CuZnBi (space group F-43m) by PET-OMat-S (machine-learned potential) -> formation energy 0.12 eV/atom
Hg₃SbS₄ (space group P4̄3m, #215) by PET-OMAD-S (machine-learned potential) -> formation energy -0.03 eV/atom
VRuCoSi₃ (space group R3m, #160) by AM05 (remark: doubtful: it includes the strain energy of another functional's geometry) -> formation energy -0.39 eV/atom
BaMgLa₂O₅ (space group Immm, #71) by DFT (r2SCAN) -> formation energy -3.31 eV/atom
ScSi₂NbO₈ (space group I4̄m2, #119) by TM -> formation energy -3.01 eV/atom
La2CuPtAu2Ge4 (space group C222) by TM (remark: doubtful: it includes the strain energy of another functional's geometry) -> formation energy -0.69 eV/atom
Nb₄ZnAlN₂ (space group P6̄m2, #187) by PET-OMat-S (machine-learned potential) (remark: doubtful: it relaxed to a cell whose proportions differ from the given one's by over 8%) -> formation energy -0.61 eV/atom
HgZn4SSe4 (space group I-4m2) by hybrid DFT (HSE06) -> formation energy -0.76 eV/atom
V5Pd (space group Cmmm) by MACE-MPA-0 (machine-learned potential) -> formation energy -0.09 eV/atom
Au₃NbSeTe₃ (space group R3m, #160) by MACE-MPA-0 (machine-learned potential) -> formation energy -0.32 eV/atom
MgCdSeTe (space group R3m) by PBEsol+D3(BJ) -> formation energy -0.67 eV/atom
BaAsPN₄ (space group Cc, #9) by DFT (r2SCAN) -> formation energy -0.52 eV/atom
HgZn4S5 (space group I-4) by DFT (LDA) (remark: doubtful: it includes the strain energy of another functional's geometry) -> formation energy -0.76 eV/atom
Pb₂Ag₂SeTeF₂ (space group P4mm, #99) by rSCAN (remark: doubtful: it includes the strain energy of another functional's geometry) -> formation energy -1.12 eV/atom
La₃YAl₈ (space group P3m1, #156) by AM05 (remark: doubtful: it includes the strain energy of another functional's geometry) -> formation energy -0.48 eV/atom
LuRuIrGa₂ (space group I4̄m2, #119) by DFT (r2SCAN) -> formation energy -0.59 eV/atom
LaTa₂Ir₂ (space group I4/mmm, #139) by WC -> formation energy -0.56 eV/atom
NaMgAs (space group P-6m2) by PBEsol+D3(BJ) -> formation energy -0.39 eV/atom
Hf₂SnS₄Se₂ (space group P3m1, #156) by vdW-DF-C09 (remark: doubtful: it includes the strain energy of another functional's geometry) -> formation energy -1.31 eV/atom
V3Mo2Ru (space group P4/mmm) by TPSS -> formation energy -0.21 eV/atom
AlB2-type NbB₂ (space group P6/mmm, #191) by SCAN -> formation energy -0.68 eV/atom; vs experimental value: formation enthalpy = -59 kcal/mol (298 K)
HfPtCuIn (space group F4̄3m, #216) by r2SCAN+rVV10 -> formation energy -0.64 eV/atom
SrCd3S4 (space group P4/mmm) by DFT (LDA) -> formation energy -0.98 eV/atom
SrPdIn (space group C2/m, #12) by DFT-PBEsol -> formation energy -0.61 eV/atom